Computed values

Calculations on the gas-phase ion-pair formation e⁻ + AlMe2Cl → AlMe2⁺ + Cl⁻ + e⁻ with CCSD(T)//ωB97X-D3(BJ) (remark: not checked against measurements) yield a thermochemical threshold at 0 K of 7.92 eV. With ωB97M-V//ωB97X-D3(BJ), we obtain for the ionizing collision of an electron with a free SiH3I molecule producing SiH3 + I⁺ + 2e (remark: not checked against measurements) a thermochemical threshold at 0 K of 13.43 eV. With r2SCAN-D4//ωB97X-D3(BJ), we obtain for the gas-phase dissociative ionization e⁻ + Ni(dmamp)2 → Ni(dmamp) + dmamp⁺ (rearranged) + 2 e⁻ (dmamp: 1-dimethylamino-2-methyl-2-propoxo) (remark: not checked against measurements) a thermochemical threshold at 0 K of 9.55 eV. With ωB97M-V//ωB97X-D3(BJ), we obtain for the gas-phase dissociative electron attachment e⁻ + BH2(NH2) → BH(NH2)⁻ + H (remark: not checked against measurements) a thermochemical threshold at 0 K of 4.67 eV. Calculations on the dipolar dissociation (DD) channel e⁻ + As(OH)2 → [OH]⁻ + [As(OH)]⁺ + e⁻ (gas phase) with PBE0-D3(BJ)//ωB97X-D3(BJ) (remark: not checked against measurements) yield a thermochemical threshold at 0 K of 10.36 eV. Calculations on the gas-phase dissociative ionization e⁻ + Ru(allyl)Br(CO) → Ru(allyl)(CO)⁺ + Br + 2 e⁻ with r2SCAN-D4//ωB97X-D3(BJ) (remark: not checked against measurements) yield a thermochemical threshold at 0 K of 10.68 eV. With CCSD(T)//ωB97X-D3(BJ), we obtain for dissociative attachment (e + Zn(OAc) → OAc⁻ + Zn, gas phase) (remark: not checked against measurements) a thermochemical threshold at 0 K of -1.01 eV. Calculations on the gas-phase electron-impact dissociative ionization e + TiCl2(OH)2 → TiCl2(OH)⁺ + OH + 2e with PBE0-D3(BJ)//ωB97X-D3(BJ) (remark: not checked against measurements) yield a thermochemical threshold at 0 K of 12.76 eV. With ωB97M-V//ωB97X-D3(BJ), we obtain for the gas-phase dissociative electron attachment e⁻ + tBuNH2 → CH3C(CH2)(CH3)NH2 + H⁻ (parent molecule: tert-butylamine) (remark: not checked against measurements) a thermochemical threshold at 0 K of 3.55 eV. With r2SCAN-D4//ωB97X-D3(BJ), we obtain for dissociative attachment (e + SCl → S⁻ + Cl, gas phase) (remark: not checked against measurements) a thermochemical threshold at 0 K of 0.95 eV. Calculations on the gas-phase dissociative ionization e⁻ + LaCl2(SMe) → LaCl(SMe) + Cl⁺ + 2 e⁻ with CCSD(T)//ωB97X-D3(BJ) (remark: not checked against measurements) yield a thermochemical threshold at 0 K of 18.22 eV. With ωB97M-V//ωB97X-D3(BJ), we obtain for the gas-phase dissociative ionization e⁻ + (CH2SiH3)2 → SiH3CH2CH2 + SiH3⁺ + 2 e⁻ (parent molecule: 1,4-disilabutane) (remark: not checked against measurements) a thermochemical threshold at 0 K of 11.52 eV. Calculations on dissociative electron attachment to gas-phase AsO2H yielding As(O)H⁻ + O with CCSD(T)//ωB97X-D3(BJ) (remark: not checked against measurements) yield a thermochemical threshold at 0 K of 2.42 eV. With PBE0-D3(BJ)//ωB97X-D3(BJ), we obtain for the ionizing collision of an electron with a free IrHCl molecule producing IrCl + H⁺ + 2e (remark: not checked against measurements) a thermochemical threshold at 0 K of 16.49 eV. With ωB97M-V//ωB97X-D3(BJ), we obtain for dissociative electron ionisation of an isolated SI molecule into S⁺, neutral I and 2 outgoing electrons (remark: not checked against measurements) a thermochemical threshold at 0 K of 12.54 eV. With B2GP-PLYP-D3(BJ)//ωB97X-D3(BJ), we obtain for the gas-phase dissociative electron attachment e⁻ + MoF(NH2) → Mo(NH2) + F⁻ (remark: not checked against measurements; a structure keeps a stray imaginary mode) a thermochemical threshold at 0 K of 2.26 eV.